rhenium at the Σ9 (114)[1-10] symmetric tilt grain boundary in bcc molybdenum, solute concentration at the boundary of 1 atom/0.84 nm²; r²SCAN (remark: not checked against measurements); surface segregation energy from a substitutional site in bulk Mo, solute at its most stable site on either fracture surface (negative if bound): -0.12 eV
Nb at the Mo(110)/TaN(0001) coincidence interface with Ta-terminated WC-type TaN, interfacial solute density of one atom per 1.05 nm², 15:14 surface cells in coincidence at 0.4°, TaN side strained by 1.4% and -0.7%; r²SCAN (remark: not checked against measurements; an idealized interface, with no sites tried inside the TaN; the host has moments that may be an artifact); solute free-surface segregation energy, Mo fracture surface vs bulk Mo substitutional site (negative if favourable): -0.20 eV
P at the Mo(001)/TiN(001) coincidence interface, interfacial solute density of one atom per 0.79 nm², 8:9 surface cells in coincidence at 45°, TiN side strained by -0.7% and -0.7%; r²SCAN (remark: not checked against measurements; an idealized interface, with no sites tried inside the TiN); E_seg^FS, solute from a bulk substitutional site in Mo to the TiN fracture surface (negative = binding): -0.23 eV
Ti at the coincidence interface of Mo(110) with bcc Ta(110), one solute atom per 0.63 nm², matched at 9:8 surface cells, rotated by 19.5°, Ta strained by 1.1% and 1.1%; r²SCAN (remark: not checked against measurements; an idealized interface, with no sites tried inside the Ta; an atom of the conductor has entered the other material); solute free-surface segregation energy, Mo fracture surface vs bulk Mo substitutional site (negative if favourable): -0.11 eV
S-segregated Mo(110)/3C-SiC(111) coincidence interface, Si-terminated, interfacial solute density of one atom per 0.84 nm², 6:5 surface cells in coincidence at 19.5°, SiC side strained by 2.3% and 0.2%; r²SCAN (remark: not checked against measurements; an idealized interface, with no sites tried inside the SiC); solute free-surface segregation energy, Mo fracture surface vs bulk Mo substitutional site (negative if favourable): -4.71 eV
nickel at the coincidence-lattice interface of molybdenum (110) with the (0001) face of β-phase Si3N4, interfacial solute density of one atom per 1.05 nm², 15:2 surface cells in coincidence at 19.5°, Si3N4 side strained by 3.6% and 1.5%; r²SCAN (remark: not checked against measurements; an idealized interface, with no sites tried inside the Si3N4; the fracture surfaces are metastable); solute free-surface segregation energy, Mo fracture surface vs bulk Mo substitutional site (negative if favourable): -0.83 eV
Si solute at the CSL-matched Mo(110)‖Ru(0001) interface, one impurity atom per 1.05 nm², near-coincidence match of 15:16 surface cells, in-plane rotation 24.7°, misfit accommodated by straining the ruthenium 3% and 0.9%; r²SCAN (remark: not checked against measurements; an idealized interface, with no sites tried inside the Ru); solute free-surface segregation energy, Mo fracture surface vs bulk Mo substitutional site (negative if favourable): -1.18 eV